Computed values

Formula & Case & Theory & Remark & non-dissociative adsorption energy (negative if bound) [eV] \\
\hline
a-SiO$_{2}$ (4.1 OH/nm²) & tricarbonyl(trimethylenemethane)ruthenium adsorbed on a full inhibitor layer of benzotriazole (bound by benzotriazole + OH* → C6H4N3* + H2O; 2.1 per nm²), 1.45 nm² surface unit cell & optB88-vdW//r²SCAN+rVV10 & not checked against measurements; one patch of a glass that a learned potential made; the slab has a lower form & -1.06 \\
clean W(110) surface & methoxo(methyl)bis(methylcyclopentadienyl)hafnium adsorbed on a full inhibitor layer of butanethiol (bound by BuSH → C4H9* + S* + ½ H2; 2.7 per nm²), 1.48 nm² surface unit cell & optB88-vdW//r²SCAN+rVV10 & not checked against measurements & -1.13 \\
clean Ru(0001) surface & (ethylcyclopentadienyl)(pyrrolyl)ruthenium adsorbed on a full inhibitor layer of acetylacetone (enol) (bound by Hacac → C5H7O2* + ½ H2; 2.5 per nm²), 1.57 nm² surface unit cell & rev-vdW-DF2//r²SCAN+rVV10 & not checked against measurements & -0.83 \\